Computed values

1. trigonal SnO2 (P-3m1), 2D form, thickness of 3 layers: LDA effective mass of electrons 0.29 m_0